Simulation summary

Q: What does TASK give for an As dangling bond (backed by one Al, one Ga and one In) near the interface of Al2O3 on As-terminated In0.5Ga0.5As(001) (0.8 Å into the In0.5Ga0.5As from interface 2, the lower As-terminated (001) face of In0.5Ga0.5As against Al2O3) (remark: one site in one model; shallow levels aren't counted; the defect moves or rebonds away from this site)?
A: The most stable defect charge state with the Fermi energy at the valence-band maximum of In0.5Ga0.5As is 1 e and the most stable defect charge when the Fermi energy is at the bottom of the In0.5Ga0.5As conduction band is -1 e.

Q: What does harmonic transition-state theory on optB88-vdW//rev-vdW-DF2 give for the reaction N2H4* → 2 NH2* on Hf/N-terminated HfN(100) (remark: the same calculation in rev-vdW-DF2 missed its lab check on barriers; the program warned about an electronic state)?
A: The log10 of the forward rate constant in s⁻¹ at 200 °C is 12.1, the log10 of the forward rate constant in s⁻¹ at 300 °C is 12.4, the log10 of the forward rate constant in s⁻¹ at 400 °C is 12.6, the log10 kb (s⁻¹ per site, unit coverages) at 300 °C is -13.9 and the log₁₀ of the surface reaction probability per collision from the gas phase at 300 °C is 0.0.

Q: What does LAK on r2SCAN geometries give for a Zn atom (bonded to 4 O; to 5 O without the defect; 2.74 Å from the defect) at an O vacancy (charge +2; the missing O was bonded to 2 In, 1 Ga and 1 Zn; nearest metals Ga at 2.3 Å, In at 2.3 Å, In at 2.5 Å, Zn at 2.7 Å and In at 3.6 Å) in amorphous In-Ga-Zn oxide (In:Ga:Zn = 4:1:1) (remark: such values missed their lab check; a learned potential made the glass; includes a lasting rearrangement of the glass)?
A: The QCC C_Q for Zn-67 is 27.1 MHz.

Task: estimate the LAK on r2SCAN geometries result for an O atom (bonded to 1 In and 2 Ga; 2.96 Å from the defect) at an O vacancy (charge 0; the missing O was bonded to 3 Ga; nearest metals Ga at 1.4 Å, Ga at 1.6 Å, Ga at 2.1 Å, Ga at 2.8 Å and Ga at 3.4 Å) in amorphous In-Ga-Zn oxide (In:Ga:Zn = 1:4:1) (remark: such values missed their lab check; a learned potential made the glass).
Answer: ¹⁷O NMR quadrupolar coupling parameter C_Q 5.62 MHz

Task: estimate the r²SCAN result for an O atom (bonded to 3 Ga at 1.84 to 1.93 Å) in underdense amorphous InGaZnO4 of density 5.24 g/cm³ (undefected host, quenched structure no. 3) (remark: such values missed their lab check; a learned potential made the glass).
Answer: ¹⁷O NMR quadrupolar coupling parameter C_Q 5.86 MHz and η (EFG) 0.59

Task: estimate the rev-vdW-DF2 result for an ordered monolayer of the aminosilane C15H35NOSi (O-H* + R-SiMe2(NMe2) → O-SiMe2R* + HNMe2, R = 11-hydroxyundecyl) on α-quartz SiO2(0001) slab with a geminal hydroxyl coverage of 9.7 OH/nm² (coverage 2.44 molecules nm⁻², 2 per surface cell) (remark: this kind of calculation missed its lab check; such changes were mostly too negative).
Answer: surface-dipole contribution to the work function change on coating (vacuum-level step, no band bending) -1.26 eV

Task: estimate the r2SCAN ΔSCF on r2SCAN+rVV10 geometries result for an N atom (in C5H9N2, which has no bond to the surface; bonded to 3 C; one of 2 alike) of reacted 1,3-dimethylimidazol-2-ylidene (turned into C5H9N2 (with H from the slab, with no bond to the surface)) on Si(100)-(2×1) with every dimer capped by one OH and one H, the OH groups aligned on one side of the row (adsorption density 0.85 nm⁻²) (remark: other products may be lower; less sure, as electrons probably drifted into a level that the hole pulls down).
Answer: BE(N 1s) relative to E_vac of the surface prior to adsorption (single-line experimental calibration) 406.82 eV

Task: estimate the CCSD(T)//ωB97X-D3(BJ) result for the gas-phase dissociative electron attachment e⁻ + TeCl(NH2) → Te(NH2)⁻ + Cl (remark: not checked against measurements).
Answer: thermochemical reaction threshold ΔE(0 K) 1.14 eV

Task: estimate the r2SCAN+rVV10 result for a freestanding ZrO2 membrane with (001) faces and 6 cation layers, derived from the polar oIII polymorph (Pca2_1) (polar axis c, 1×2 cell, with 2 × (OH⁻ added on the positive face and H⁺ added on the negative face), doped with 2 N for O and 1 O vacancy per 53 Å² cell, dopants in the outermost cation layer at the polarization's negative face) (remark: this method missed its lab check; the doped film is only metastable with the dopants in the middle).
Answer: dopant segregation energy ΔE_seg from the middle of the film (negative when favoured) -1.158 eV per N

Task: estimate the ωB97M-V//ωB97X-D3(BJ) result for the gas-phase dissociation nHexNH2⁺ → CH3CH2CH2CH2CH2CH2 + NH2⁺ (parent molecule: hexylamine) (remark: not checked against measurements).
Answer: energy change on dissociation at 0 K 6.22 eV

Task: estimate the r2SCAN+rVV10//rev-vdW-DF2 result for the reaction SiH2I2* → SiH2I* + I* on Si-terminated PtSi(011) (axes b < a < c) precovered with 3.8 CH2CHCH2 per nm² (in-plane cell area 1.58 nm²) (remark: the same calculation in rev-vdW-DF2 missed its lab check on clean surfaces' barriers; the barrier may be too high, as the path starts above the reactants' lowest state; it binds differently on the clean surface).
Answer: ΔETS relative to the clean surface (gas-phase reference for both) 1.11 eV

Task: estimate the HSE06 on r2SCAN geometries result for the γ-line for a rigid shift of 1/2[1-10] on the (111) plane of InAs (F-43m) (glide set) (remark: not checked against measurements; the cell has little or no gap).
Answer: unstable stacking fault energy γ_usf with relaxation only normal to the slip plane 2923 mJ/m²